[PBEsol] K2SCl6 (Fm-3m): mean electron mass = 0.47 electron masses
[r²SCAN+rVV10] tetragonal Zr2Si (I4/mcm, No. 140), substitutional Cr on the Si site (Cr_Si), 1/8 substitution: density of states within about 0.4 eV of the Fermi level = 0.763 states/eV per atom
[r²SCAN+D3(BJ)] Ca3Sb2S4Te2 (C2/m), neutral Te-on-Ca antisite (site 2 of 2), 33-atom cell: mean outward shift of the defect site's first shell of neighbours = 0.103 Å, largest shift of a host atom = 0.637 Å
[HSEsol] tetragonal Hf2Pt2InSb (I-42d, No. 122): computed smallest direct gap = 1.182 eV
[HISS] tetragonal VRh2Ga (100) surface (I4/mmm, No. 139), 3.9 Å thick film: net moment = 0.45 μB per atom
[r2SCAN] orthorhombic Mg15AlPt8 (Imm2, No. 44): lattice constant a = 8.863 Å, lattice constant b = 11.23 Å, lattice constant c = 8.969 Å
[r2SCAN] Cu3Au-type NbIr3, substitutional Re on the Nb site (Re_Nb), 1/8 substitution: lattice constant a = 3.894 Å, mean distance from the doped site to its 12 nearest neighbours = 2.720 Å, change in volume per atom = -0.428 %
[rev-vdW-DF2] monoclinic Cu6Zn6In (C2/m, No. 12): density of states within about 0.4 eV of the Fermi level = 0.222 states/eV per atom
[PET-OMat-S (machine-learned potential)] SrAuBi (F-43m), (110) surface, 10.0 Å film: surface energy = 0.47 J/m²
[SCAN+rVV10] orthorhombic MoAl2 (001) surface (Cmcm, No. 63), 11.0 Å thick film: work function = 4.39 eV
[HISS] Lu2S2Te (Immm), (010) surface, 7.8 Å film (remark: doubtful: it includes the strain energy of another functional's geometry): surface energy = 0.46 J/m²
[vdW-DF3-opt1] tetragonal Ti5Te4 (101) surface (I4/m, No. 87), 6.9 Å thick film: density of states within about 0.2 eV of the Fermi level = 1.103 states/eV per atom
[r2SCAN] tetragonal ordered Sc0.5Al0.5N (P4mm, No. 99), neutral missing Al atom (V_Al) (site 2 of 3), simulation box of 48 atoms (remark: doubtful: the moment doesn't fit the electron count, so bands are partly filled on this k-mesh): net spin moment of the cell = 2.226 μB, largest spin moment on one atom = 0.490 μB
[HSE06+BSE] orthorhombic BeZnTe2 (010) surface (Pna2_1, No. 33), 4.1 Å thick film: binding energy of the lowest direct exciton = 1.095 eV, energy of the lowest bright exciton = 2.432 eV
[r2SCAN] cubic V6GeSb (Pm-3, No. 200), substitutional Zn on the Ge site (Zn_Ge), 1/4 substitution: lattice constant a = 4.829 Å, mean distance from the doped site to its 12 nearest neighbours = 2.700 Å, change in volume per atom = 0.216 %
[AM05] TiCl3, nanosheet: net moment = 0.25 μB per atom
[Stillinger-Weber (force field)] monoclinic Cd6S5Te (100) surface (C2, No. 5), 18.9 Å thick film: surface energy = 0.87 J/m²
[PBEsol] hexagonal Ti4AuZnC2 (P-6m2, No. 187): energy of formation = -0.65 eV per atom
[LDA] cubic Zr3InC (Pm-3m, No. 221), substitutional Nb on the Zr site (Nb_Zr), x_Nb = 16.7%: density of states within about 0.4 eV of the Fermi level = 0.572 states/eV per atom
[r²SCAN+D3(BJ)-ATM] tetragonal RbKSc2As2O (100) surface (I4mm, No. 107), 10.8 Å thick film (remark: doubtful: it includes the strain energy of another functional's geometry): surface energy = 1.06 J/m²
[LDA+U] zinc-blende InN, substitutional Cr on the In site (Cr_In), 1/16 substitution (remark: doubtful: the moment doesn't fit the electron count, so bands are partly filled on this k-mesh): net spin moment of the cell = 2.037 μB, largest spin moment on one atom = 1.886 μB
[PET-MAD-S 1.6 (machine-learned potential)] tetragonal PdAu4Ag4 (I4/mmm, No. 139): lowest optical phonon at the zone centre (negative if imaginary) = 69.39 cm⁻¹
[PET-OMat-S (machine-learned potential)] tetragonal Ta3Ir3RuAl (I4/mmm, No. 139): shear modulus (Hill average) = 96.06 GPa, Young's modulus (Hill average) = 255.0 GPa, highest zone-centre vibration of the computed cell = 351.6 cm⁻¹, energy of mixing from Ta3Ru4Al and Ta3Ir4Al in the P4/mmm structure = 14.39 meV/atom, Poisson's ratio (Hill average) = 0.327, longitudinal speed of sound in a polycrystal = 4.736 km/s
[HSE06+D3(BJ)] rhombohedral ordered Hf0.25Zr0.75Se2 (R-3m, No. 166): energy of formation = -1.53 eV per atom